Simulation summary

At the r2SCAN level, the Se<sub>As</sub> defect in zinc-blende gallium monoarsenide (F-43m, #216) (net charge +1 e) shows a displacement of Se from the lattice site of 0.00 Å.
According to r2SCAN, the Se<sub>O</sub> defect in bixbyite diindium trioxide (Ia-3, #206) (electrically neutral) has a displacement of Se from the lattice site of 0.31 Å.
At the r2SCAN level, the Se<sub>Ge</sub> defect in germanium-I (charge state +1, 1 unpaired electron) shows a displacement of Se from the lattice site of 0.01 Å.
At the r2SCAN level, Se on C's site in 4H-SiC (P63mc) (4H polytype, hexagonal (h) C site, charge +2) shows a displacement of Se from the lattice site of 0.01 Å.